formula, symmetry, case, functional, remark, result
tetragonal Cd4MnPd5, P4/mmm, -, r2SCAN meta-GGA, not the ground state, N(E) within ~0.2 eV of E_F 0.282 states/eV per atom; spin polarization near E_F -6.83 %; largest on-site spin moment 4.227 μB
tetragonal ZrTiSi, P4/nmm, -, RPA@r²SCAN, -, formation energy -0.42 eV/atom
LiNbO3-type ZnSnO3, R3c, "+3.6% uniaxial strain along [1-100], other dimensions held", GGA-PBEsol, -, m_h* (harmonic average over directions) 2.930 m_0; elastic strain energy 12.80 meV/atom; longitudinal stress in uniaxial tension (+) or compression (−) 10.15 GPa
CuIn2Bi, R3m, at 6 GPa, SCAN, -, N(E) within ~0.2 eV of E_F 0.389 states/eV per atom; average band velocity magnitude at E_F 9.834 10⁵ m/s
monoclinic SiH2Br2, C2/c, -, PET-OMat-S+D3(BJ) (machine-learned potential), -, V/N 21.9 Å^3/atom
tetragonal Zr3Pt4As4, I-42m, -, r2SCAN meta-GGA, -, crystallographic density D_x 9.815 g/cm3; ⟨d_NN⟩ 2.627 Å; cell length a 6.163 Å; c 12.06 Å; average As-site bond length (first coordination sphere) 2.784 Å
monoclinic ordered Y3Sc0.5In0.5N4, P2/m, +1.6% uniaxial strain parallel to [100], r2SCAN meta-GGA, -, theoretical bandgap energy 0.90 eV
trigonal HfPt3Se6Te2, P3m1, -, r²SCAN+D3(BJ), -, N(E) within ~0.4 eV of E_F 0.258 states/eV per atom
Nb2Mo5, I4/mmm, +1.6% uniaxial strain along [110], r2SCAN meta-GGA, -, cell length a 3.199 Å; c 22.34 Å; crystallographic density D_x 9.669 g/cm3; ⟨d_NN⟩ 2.728 Å; min. Nb–1NN distance 2.758 Å; largest Nb–ligand distance in the first coordination shell 2.823 Å
trigonal B4P2BiSb, P3m1, -, HSE06 hybrid DFT, doubtful, theoretical bandgap energy 0.21 eV
B3 MgTe, -, at p = 4.5 GPa, BLYP, -, m_e* 0.18 m_0
rhombohedral ordered Mg0.25Hg0.75S, R3m, ε_biax = +1.6% in the (0001) plane, MACE-MPA-0+D3(BJ) (machine-learned potential), -, elastic strain energy 3.693 meV/atom; average in-plane stress (σ_xx + σ_yy)/2 (tensile > 0) 1.465 GPa
TeBi2, P-3m1, at 1 GPa, PET-MAD-S 1.6+D3(BJ) (machine-learned potential), -, V/N 33.9 Å^3/atom
rhombohedral ordered Al0.5Ga1.5O3, R3, ε_biax = +3% in the (0001) plane, GLLB-SC, -, m_h* (harmonic average over directions) 1.770 m_0
KLaTi2O6, Amm2, started as Amm2, GGA-PBEsol, -, minimum optical phonon frequency ω_min at the Γ point (imaginary modes negative) 32.07 cm^-1; ε_∞ (isotropic average) 6.463; zero-frequency electronic refractive index (directional average) 2.542
KS, P-62m, -, GGA-PBEsol, -, V/N 29.6 Å^3/atom